KReO4 (space group I41/a), holes; HSE06 + spin-orbit coupling (remark: The holes are so heavy that they may hop rather than move in bands, which the calculation assumes); Seebeck coefficient at 600 K (doping 1e+18 per cm³) 867 μV/K; Seebeck coefficient at 600 K (doping 1e+19 per cm³) 669 μV/K; Seebeck coefficient at 600 K (doping 1e+20 per cm³) 471 μV/K; Seebeck coefficient at 600 K (doping 1e+21 per cm³) 275 μV/K
Ca4Mg[B4O6(OH)6](CO3)2 (space group C2/m), electrons; HSE06 + spin-orbit coupling; Seebeck coefficient at 600 K (doping 1e+18 per cm³) -639 μV/K; Seebeck coefficient at 600 K (doping 1e+19 per cm³) -441 μV/K; Seebeck coefficient at 600 K (doping 1e+20 per cm³) -245 μV/K; Seebeck coefficient at 600 K (doping 1e+21 per cm³) -61 μV/K
cerium titanium oxide (CeTi2O6) (space group C2/c, no. 15), holes in the valence band; HSE06 + spin-orbit coupling; Seebeck coefficient at 600 K (doping 1e+18 per cm³) 810 μV/K; Seebeck coefficient at 600 K (doping 1e+19 per cm³) 611 μV/K; Seebeck coefficient at 600 K (doping 1e+20 per cm³) 414 μV/K; Seebeck coefficient at 600 K (doping 1e+21 per cm³) 223 μV/K
calcium molybdenum nitride (CaMoN3) (space group C2/m, no. 12), conduction-band electrons; HSE06 + spin-orbit coupling; Seebeck coefficient at 600 K (doping 1e+18 per cm³) -796 μV/K; Seebeck coefficient at 600 K (doping 1e+19 per cm³) -597 μV/K; Seebeck coefficient at 600 K (doping 1e+20 per cm³) -399 μV/K; Seebeck coefficient at 600 K (doping 1e+21 per cm³) -205 μV/K